compound  symmetry  system  method  remark  result
tetragonal (P42/nmc) Hf0.5Zr0.5O2 with Ge on 25% of the cation sites  -  stress-free, one quasi-random Hf12Zr12Ge8O64 cell  r2SCAN meta-GGA  the same calculation in r2SCAN+rVV10 missed its lab check; the monoclinic phase is strongly distorted; the tetragonal cell is distorted, and is tetragonal only on average  energy relative to the monoclinic phase 1.1 meV per formula unit
Al on the Si sublattice at the Σ5 (310)[001] symmetric tilt GB of NiSi<sub>2</sub> with the fluorite structure  -  on a Si site at a distance of 1.2 Å from the grain boundary plane, 1 solute atom per 0.92 nm² of boundary  r2SCAN meta-GGA  not checked against measurements  solute binding energy relative to a substitutional site in bulk NiSi<sub>2</sub>, negative if bound 0.21 eV
β-Ga2O3  C2/m  interstitial W  HSE06 hybrid DFT  a lower state may be missing; this method missed its lab check on levels  zero-phonon line for hole capture in charge state +4 2.22 eV; reorganisation energy λ for hole capture by a centre of charge +4 1.00 eV; average phonon energy ⟨ħω⟩ for hole trapping at a defect of charge +4 79 meV; lower bound on the HR factor for hole capture at charge +4 12.6; classical nonradiative hole-trapping barrier (defect charge +4 before capture) 0.37 eV; peak emission energy E<sub>em</sub> for hole capture at charge +4 (if radiative) 1.22 eV
wurtzite-phase AlN (0001) layer between two grounded O-terminated IrO<sub>2</sub> (101) contacts  -  8 cation planes thick, rutile IrO2 strained to fit the film, single domain, polarized from bottom to top, with one N moved from the film's outermost layer into the electrode at the bottom interface, one per 50 Å², neutral cell  PBEsol on r²SCAN+rVV10 geometries  not checked against measurements; an electrode reconstructed; the vacancy moved or changed its form; the defect is spread over several sites  N transfer energy from the film into the electrode -1.01 eV
amorphous In-Ga-Zn oxide (In:Ga:Zn = 10:1:1)  -  O atom (bonded to 3 In and 1 Ga at 1.85 to 2.23 Å), defect-free, quenched sample 4  r2SCAN meta-GGA  such values missed their lab check; a learned potential made the glass  C_Q (e²qQ/h) of ¹⁷O 2.08 MHz; asymmetry parameter of the nuclear quadrupole interaction 0.69
clean tungsten (110) surface  -  reaction MoCl5 → MoCl4* + Cl* at a full inhibitor layer of acetic acid (bound by AcOH → C2H3O2* + ½ H2; 7.4 per nm²), 1.48 nm² supercell  rev-vdW-DF2//r²SCAN+rVV10  not checked against measurements; from a constrained structure, not a true saddle; the adsorbed precursor is ionized, so this holds only at about one per cell; the inhibitors move aside, over an unknown barrier  E<sub>a</sub> from the adsorbed state 4.24 eV
gas-phase dissociative ionization e⁻ + AlCpCl2 → AlCl2 + Cp⁺ + 2 e⁻  -  -  PBE0-D3(BJ)//ωB97X-D3(BJ)  not checked against measurements  thermochemical threshold at 0 K 11.61 eV
clean (111) surface of Cu<sub>2</sub>O  -  Hf atom (in Cl3Hf; bonded to 3 Cl, and to 2 O of the surface) of the adsorbed product of the step HfCl4 → HfCl3* + Cl*, at a coverage of 0.81/nm²  HSE06 ΔSCF on r²SCAN+rVV10 geometries  not checked against measurements; another termination may be more stable; the surface is metastable, as it has a lower form; the product may have lower forms; less sure, as electrons probably drifted into a level that the hole pulls down; less sure for a transition metal in a compound  shift in Hf 4f7/2 core ionisation energy relative to hafnium attached to 4 Cl in HfCl<sub>4</sub> gas -2.56 eV
gas-phase reaction AlH2(NEtMe) → AlH2 + NEtMe  -  -  CCSD(T)//PBE0-D3(BJ)  not checked against measurements  bond dissociation enthalpy, ΔH_298 400.8 kJ/mol
reaction CoCp(CO)2(g) + 2 SiH2I2(g) → CoSi2(s) + 5/2 C2H2(g) + 2 CO(g) + 4 HI(g)  -  -  ωB97M(2) with measured sublimation enthalpies and rev-vdW-DF2's formation energy of the solid  the same calculation in ωB97M-V missed its lab check  enthalpy of reaction at 298 K 8.47 eV
bixbyite-structure In<sub>2</sub>O<sub>3</sub>(111) fluorinated to 3.4 F per nm²  -  reaction In(OCH3)2* + F* + CH3OH(g) → In(OCH3)3* + HF(g) at a top In atom (originally bonded to 3 O and 3 F), 1.78 nm² surface cell  r²SCAN+rVV10  not checked against measurements  ΔE of ligand uptake 0.19 eV
the gas-phase dissociative ionization e⁻ + Ti(O)H → TiH + O⁺ + 2 e⁻  -  -  r²SCAN-D4//ωB97X-D3(BJ)  not checked against measurements  thermochemical threshold at 0 K 20.74 eV
FE Hf<sub>0.5</sub>Zr<sub>0.5</sub>O<sub>2</sub>(111) (Pca2_1) between (111)-oriented rhodium plates with no voltage across them  -  6 cation planes in the ordered alloy film, lattice mismatch taken up by straining the fcc rhodium, sharp-interface monodomain model, polarization relative to the cubic fluorite parent  PBEsol on r²SCAN+rVV10 geometries  the same calculation in HSE06 missed its lab check  conduction-band offset from the electrode Fermi level (P away from the interface) 1.79 eV; electron Schottky barrier height with polarization pointing toward the interface 1.88 eV; p-type SBH (polarization away from the interface) 2.23 eV; hole barrier height for polarization directed toward the interface 2.14 eV
vacancy-compensated Dy-doped Pca2₁ ZrO<sub>2</sub>, Dy on 6.25% of cation sites and vacancies on 1.56% of O sites  -  zero stress, single Zr<sub>30</sub>Dy<sub>2</sub>O<sub>63</sub> SQS, single domain, axis 1 ∥ long axis, axis 3 ∥ P (fluorite reference)  DFT-LDA  not checked against measurements  e<sub>33</sub> -1.66 C/m2; e<sub>31</sub> -0.74 C/m2; e<sub>32</sub> -1.64 C/m2; e<sub>15</sub> -0.08 C/m2; e<sub>24</sub> 0.77 C/m2
formation of Co(TMEDA)Cl* and Al(CH<sub>3</sub>)<sub>2</sub>Cl<sub>2</sub>* from Co(TMEDA)Cl<sub>2</sub>* and Al(CH<sub>3</sub>)<sub>2</sub>Cl* over Al/Co-terminated CoAl(110)  -  tmeda: tetramethylethylenediamine  rev-vdW-DF2  this method puts whole depositions too far uphill; a bond is so stretched that an adsorbate may be little more than its pieces; a pose with a barely broken bond is lower  reaction energy for separately adsorbed reactants and products -1.09 eV
InAs  -  Cu interstitial  HSE06 hybrid DFT  a lower state may be missing; this method missed its lab check  highest stable charge state 1 e; lower end of the stable charge-state range 0.00 e
metathesis reaction VOCl<sub>3</sub> + Al(CH<sub>3</sub>)<sub>3</sub> → VO(CH<sub>3</sub>)Cl<sub>2</sub> + Al(CH<sub>3</sub>)<sub>2</sub>Cl in the gas phase  -  -  transition-state theory with Eckart tunneling on ωB97M-V//ωB97X-D3(BJ)  not checked against measurements; overstated, as the saddle lies below the reactants  log10 per-collision reaction probability (HPL, 100 °C) -2.7; log10 per-collision reaction probability (HPL, 200 °C) -3.4; log10 per-collision reaction probability (HPL, 300 °C) -3.9; log10 per-collision reaction probability (HPL, 400 °C) -4.2
the gas-phase dissociative ionization e⁻ + V(OiPr) → V⁺ + OiPr + 2 e⁻  -  -  r²SCAN-D4//ωB97X-D3(BJ)  not checked against measurements  thermochemical threshold at 0 K 10.82 eV
O vacancy with added H near the amorphous HfO<sub>2</sub>/amorphous InGaZn<sub>4</sub>O<sub>7</sub> interface  -  depth in a-HfO<sub>2</sub> = 1.0 Å, relative to interface 1  HISS  one site in one model; the defect moves or rebonds away from this site; a lower structure may be missing; the passivant doesn't stay bonded at the defect; includes a wider rearrangement of the stack; its depth differs with its charge; not checked against measurements  energy change on passivation, atoms exchanged with H<sub>2</sub> molecules, Fermi level at midgap of amorphous InGaZn<sub>4</sub>O<sub>7</sub> (negative if exothermic) -1.82 eV
amorphous InGaZnO<sub>4</sub> with 6.9 OH/nm²  -  reaction O-H* + O-Hf(NEtMe)3* → (O)2Hf(NEtMe)2* + HNEtMe (later ligand exchange; following O-H* + Hf(NEtMe)4 → O-Hf(NEtMe)3* + HNEtMe; the grafted Hf is bonded to two O of the surface), 1.16 nm² surface cell  transition-state theory on r²SCAN+rVV10  this method missed its lab check on barriers; a higher saddle may lie on the way; may be largely strain; one patch of a glass that a learned potential made; the products lie above the transition state  log10 of the rate constant in s⁻¹ from the start of the path at 100 °C 9.7; log10 of the rate constant in s⁻¹ from the start of the path at 200 °C 10.3; log10 of the rate constant in s⁻¹ from the start of the path at 300 °C 10.7; log10 of the rate constant in s⁻¹ from the start of the path at 400 °C 11.0
electron-induced dipolar dissociation of gaseous PH<sub>2</sub>(SH) into PH<sub>2</sub>⁺ and SH⁻  -  -  ωB97M-V//ωB97X-D3(BJ)  not checked against measurements  thermochemical threshold at 0 K 10.26 eV
p(2×1)-O/Mo(110) (0.5 ML, threefold hollow)  -  surface Mo atom (bonded to H, O and 10 Mo, and to Ge of the adsorbate; 1.1 Å below the adsorbate-free surface's top heavy atom; one of 2 alike) beside reacted GeH4 (split into GeH3 (on Mo) and H (on Mo)), at a coverage of 0.89/nm²  r²SCAN on r²SCAN+rVV10 geometries  other products may be lower  ground-state Bader charge of Mo 0.46 e; atoms-in-molecules (AIM) charge on Mo with the core vacancy present and its charge counted -0.01 e; highest minus lowest initial-state Mo 3d5/2 core-level shift (CLS) among like atoms 0.08 eV
splitting of surface-bound Rh(CH<sub>3</sub>C(O)CC(CH<sub>3</sub>)O)(CO)<sub>2</sub> into Rh(CO)<sub>2</sub> and CH<sub>3</sub>C(O)CC(CH<sub>3</sub>)O adsorbates on the aluminum/rhodium-terminated (110) face of RhAl  -  -  RPBE//rev-vdW-DF2  this method puts whole depositions too far uphill  reaction energy for separately adsorbed reactants and products -0.51 eV
amorphous Si<sub>3</sub>N<sub>4</sub>, surface groups: 4.3 NH<sub>2</sub>/nm² + 4.3 NH/nm²  -  bis(cyclopentadienyl)dimethylhafnium adsorbed on a full inhibitor layer of acetic acid (bound by AcOH + NH2* → C2H3O2* + NH3; 4.3 per nm²), less one molecule per cell,, 1.16 nm² supercell  r²SCAN+rVV10  one patch of a glass that a learned potential made; the slab has a lower form  minimum interatomic distance between H of the adsorbed molecule and O of the inhibitor layer 2.41 angstrom; precursor Hf height above the top non-hydrogen atom of the undisturbed layer 1.7 angstrom; total Bader charge of the adsorbed molecule 0.02 e
aqueous reaction Si(NHSiH<sub>3</sub>)<sub>2</sub>F-NHSiH<sub>3</sub> + HF + HCl (Si–N cleavage, silicon nitride cluster model)  -  1 M pre-complexed etchant, +3 explicit H2O, associative route  ωB97M-V/SMD//B3LYP-D4  this method missed its lab check; ωB97M-V's Si-N barriers are far below those from measured etch rates  gas-phase electronic term ΔE‡_gas of the Gibbs energy of activation at 25 °C 50.1 kJ/mol; solvation contribution to the Gibbs free energy of activation (implicit solvent, 25 °C) 12.3 kJ/mol; contribution of the zero-point energy change to the free energy of activation at 25 °C -11.4 kJ/mol; thermal contribution to the activation enthalpy (excluding zero-point energy) at 25 °C 2.4 kJ/mol; ΔG‡ − ΔH‡ at 25 °C (entropic term, −TΔS‡) -7.1 kJ/mol
cubic Nb  Im-3m, No. 229  substitutional Mo impurity  r²SCAN + defect scattering theory  -  Δρ<sub>0</sub>/c in the dilute limit 0.466 μΩ cm per at.%
AuCu3-type ScPd<sub>3</sub>  -  DFT-r2SCAN optimised crystal structure  DFT (PBEsol)  -  G/A (ballistic) across (001) 0.603 ×10¹⁵ S/m²; G/A (ballistic) across (110) 0.658 ×10¹⁵ S/m²; G/A (ballistic) across (111) 0.692 ×10¹⁵ S/m²
SiO<sub>2</sub> on Si<sub>0.75</sub>Ge<sub>0.25</sub>(001) with the in-plane lattice parameter of the Si<sub>0.75</sub>Ge<sub>0.25</sub> fixed to that of Si  -  Si dangling bond (backed by two Si and one Ge, a model of the Pb1 centre) near the interface, 1.0 Å into the Si0.75Ge0.25 from interface 1, total charge 0, reaction: Si• + H2O → Si-OH + H  LC-ωPBE  one path at one site in one model; the released atom ends up bonded, not free; not checked against measurements  E<sub>TS</sub> − E<sub>IS</sub> 2.03 eV; E<sub>TS</sub> − E<sub>FS</sub> 2.07 eV; reaction energy (negative = exothermic) -0.04 eV
gaseous CoCl2Br⁺  -  quartet, rearranged, cation of: bromodichlorocobalt  ωB97X-D3(BJ)  -  Hirshfeld charge q(Co) 0.56 e; min. signed Hirshfeld charge on one Cl atom -0.11 e; maximum Cl partial atomic charge (Hirshfeld) 0.21 e; Hirshfeld charge q(Br) 0.34 e; integrated spin density on the Co atom (Hirshfeld partitioning) 2.70; lowest spin population on an individual chlorine atom from Hirshfeld analysis 0.03
aqueous conversion of [Ta(C2O4)(OH)4]⁻ (distorted octahedral, singlet, ligand bound by 2 carboxyl O) to [TaO(C2O4)(OH)2(H2O)]⁻ (octahedral, singlet, ligand bound by 2 carboxyl O)  -  balanced by liquid water; ligand, in any protonation state: oxalate  LC-ωPBE-D3(BJ)/SMD//B3LYP-D4 with no outer waters  not checked against measurements  standard Gibbs energy difference (products − reactants) at 25 °C 6.1 kJ/mol
amorphous In-Ga-Zn oxide (In:Ga:Zn = 5:1:3)  -  O atom (of a hydroxyl; neighbours In at 2.21 Å (which has 6 O), In at 2.33 Å (6 O), In at 2.44 Å (5 O); H at 1.005 Å; 1.01 Å from the defect) at interstitial H (charge +1; as a hydroxyl; nearest metals In at 2.5 Å, In at 2.6 Å, In at 2.7 Å, In at 2.7 Å and In at 3.0 Å)  r²SCAN with a full core hole  such values missed their lab check; a learned potential made the glass  shift in the O K-edge absorption threshold with respect to the same atom without the defect 1.45 eV; change in oxygen K-edge X-ray absorption centroid energy from that of the same atom without the defect 1.27 eV
SiI<sub>3</sub>CH<sub>3</sub>* dissociation into CH<sub>3</sub>* + SiI<sub>3</sub>* on the silicon-terminated (210) surface of TiSi (b < c < a setting)  -  -  harmonic transition-state theory on RPBE//rev-vdW-DF2  only an estimate, as no saddle converged; further bonds break past the saddle  log10 of the reactive sticking probability at 300 °C -14.4